According to SevenNet-0 (machine-learned potential), the Sn_Ni defect in hexagonal close-packed nickel (substitution level 1/36) has a substitution energy of -0.29 eV.